Calculated properties

When hexagonal PdBa (P6_3/mmc) is calculated with PBE, the total magnetic moment per atom is 0.00 Bohr magnetons per atom. We ran r²SCAN+rVV10 on the (001) face of tetragonal Rh2BaB2 (I4/mmm) and found that its WF is 2.22 eV. We ran r2SCAN on monoclinic GaIr2Ba3 (Cm) and found that its volume is 37.0 Å³/atom. When monoclinic W2AlLiO8 (C2/c) is calculated with NEVPT2, the ⁴A2→⁴T2 transition energy of Cr³⁺ is 2.02 eV and the position of the Cr³⁺ ⁴T_1(⁴F) absorption band is 3.08 eV.